| Compound | Symmetry | Functional | Result |
|---|---|---|---|
| Fe3Ge | Pm-3m | r²SCAN | shear modulus 74 GPa; Young's modulus 193 GPa |
| PbZrO4 | Cmmm | r2SCAN+rVV10 | bulk modulus 182 GPa |